TiPt3Te8 [P-3m1] by optPBE-vdW => DOS near EF (about ±0.4 eV) 0.512 states/eV per atom
SrPdSb [I41md], (100) facet, 11.2 Å slab by r²SCAN => average nearest-neighbor distance 2.831 Å, slab thickness between the outermost nuclei 9.557 Å, minimum atomic pair distance r_min 2.566 Å
La2IrRhP2O2 [P-4m2], Mn at the Rh position, 1 out of 4 by r²SCAN (remark: doubtful) => substitution energy E_sub -0.13 eV
TiNbZn6 [P4/mmm] by HSEsol => DOS near EF (about ±0.4 eV) 0.437 states/eV per atom
ordered In0.2Ga0.2Al0.6P [Imm2], (100) facet, 3.9 Å slab by optPBE-vdW => calculated smallest direct gap 1.884 eV
CaPd12 [P6/mmm], Ni at the Pd position (10-fold site), 1 out of 36 by GAM (remark: doubtful) => net magnetic moment of the simulation cell (spin only) 5.252 μB
Na2LiRhH6 [Fm-3m], (110) facet, 10.2 Å slab by HSE06 => slab thickness between the outermost nuclei 9.921 Å, minimum atomic pair distance r_min 1.610 Å
scheelite-type LaAsO4, P at the As position, 1 out of 10 by HSE06 => substitution energy E_sub -3.69 eV
LaTiNO2 [I212121], Cl at the O position (5-fold site), 12.5% Cl substitution by r²SCAN => a-axis lattice constant 5.661 Å, b 5.706 Å, lattice parameter c 8.123 Å, average bond length at the dopant site (2 nearest neighbors) 2.343 Å, ΔV/V (per-atom volumes) 6.577 %
Sc4ZnS2 [P21/m], N at the S position, 1 out of 8 by r²SCAN => a-axis lattice constant 3.619 Å, b 12.42 Å, lattice parameter c 6.192 Å, average bond length at the dopant site (6 nearest neighbors) 2.291 Å, ΔV/V (per-atom volumes) -2.884 %
Ca2Rh2Sb [C2/c], (100) facet, 4.8 Å slab by optPBE-vdW => DOS near EF (about ±0.2 eV) 0.624 states/eV per atom
AlGa3S4F4 [P3m1] by rVV10 => hole effective mass (harmonic mean over directions) 1.813 mₑ, shear modulus (VRH average) 19.38 GPa, modulus of elasticity (Hill average) 49.62 GPa, C11 95.65 GPa, C12 32.94 GPa, C13 18.78 GPa
Nb2Ni3Al [P63/mmc] by PBEsol => formation energy -0.36 eV per atom
Sc5NO5 [C2/m] by SevenNet-0 (machine-learned potential) => mean atomic volume 11.9 Å³ per atom
CaHg2 [P6/mmm] by LDA => DOS near EF (about ±0.4 eV) 0.470 states/eV per atom
rutile VO2, Ru at the vanadium position, 12.5% Ru substitution by r²SCAN (remark: doubtful) => DOS near EF (about ±0.4 eV) 0.390 states/eV per atom, spin polarization P close to the Fermi level 97.98 %, net magnetic moment of the simulation cell (spin only) 5 μB, largest atomic spin magnetic moment 0.979 μB